K$_3$SrCm$_2$O$_6$ (C2/m) was studied in r2SCAN, where its sizes of spin moments (with spin-orbit coupling, Cm) equals 5.82 μB. Within r2SCAN, Cr$_5$RaSe$_8$ (C2/m) is found to have a sizes of spin moments (with spin-orbit coupling, Cr) of 3.10 μB and a net spin moment (with spin-orbit coupling) of 16.00 μB per formula unit. Within r2SCAN+rVV10, BaCl$_6$CsPu (P$\bar{3}$1c) is found to have a sizes of spin moments (with spin-orbit coupling, Pu) of 4.55 μB and a net spin moment (with spin-orbit coupling) of 4.86 μB per formula unit. HfNi4Pt (F-43m) was studied in r2SCAN, where its sizes of spin moments (with spin-orbit coupling, Ni) equals 0.35 μB and its net spin moment (with spin-orbit coupling) equals 1.27 μB per formula unit. Within r2SCAN+rVV10, the gold vanadium telluride AuVTe$_4$ (C2/m, No. 12) is found to have a sizes of spin moments (with spin-orbit coupling, V) of 1.94 μB. Within r2SCAN, LiO$_6$OsW (P4$_2$nm) is found to have a sizes of spin moments (with spin-orbit coupling, Os) of 1.11 μB. Au$_2$NiO$_6$Tl (C2/c) was studied in r2SCAN+U, where its sizes of spin moments (with spin-orbit coupling, Ni) equals 1.15 μB and its net spin moment (with spin-orbit coupling) equals 1.01 μB per formula unit. Within r2SCAN+rVV10, Na$_2$PaS$_6$U$_2$ (C2/m) is found to have a sizes of spin moments (with spin-orbit coupling, Pa) of 0.90 μB, a sizes of spin moments (with spin-orbit coupling, U) of 2.31 μB and a net spin moment (with spin-orbit coupling) of 6.72 μB per formula unit. Li4Mn3Sn(PO4)4 (Pm) was studied in r2SCAN+U, where its sizes of spin moments (with spin-orbit coupling, Mn) equals 4.22 μB and its net spin moment (with spin-orbit coupling) equals 5.00 μB per formula unit. Ce$_4$O$_{12}$Pu$_3$ (P$\bar{1}$) was studied in r2SCAN+U, where its sizes of spin moments (with spin-orbit coupling, Ce) equals 0.71 μB. Within r2SCAN+rVV10, Br$_8$KNpSr$_2$ (P2/m) is found to have a sizes of spin moments (with spin-orbit coupling, Np) of 3.63 μB and a net spin moment (with spin-orbit coupling) of 3.88 μB per formula unit. Within r2SCAN+U, KNpO$_4$Sr (I4mm) is found to have a sizes of spin moments (with spin-orbit coupling, Np) of 1.63 μB. CoCuHf$_4$ (P4/mmm) was studied in r2SCAN, where its sizes of spin moments (with spin-orbit coupling, Co) equals 1.45 μB and its net spin moment (with spin-orbit coupling) equals 1.14 μB per formula unit. Within r2SCAN, NiPt$_6$Ru (C2/m) is found to have a sizes of spin moments (with spin-orbit coupling, Ni) of 1.02 μB, a sizes of spin moments (with spin-orbit coupling, Ru) of 1.39 μB, a sizes of spin moments (with spin-orbit coupling, Pt) of 0.24 μB and a net spin moment (with spin-orbit coupling) of 3.75 μB per formula unit. Within r2SCAN+rVV10, Am2I5 (P21/m) is found to have a sizes of spin moments (with spin-orbit coupling, Am) of 6.20 μB and a net spin moment (with spin-orbit coupling) of 12.72 μB per formula unit. Cr$_3$Mn$_3$Te$_8$ (R$\bar{3}$m) was studied in r2SCAN+rVV10, where its sizes of spin moments (with spin-orbit coupling, Mn) equals 4.26 μB, its sizes of spin moments (with spin-orbit coupling, Cr) equals 3.30 μB and its net spin moment (with spin-orbit coupling) equals 23.04 μB per formula unit.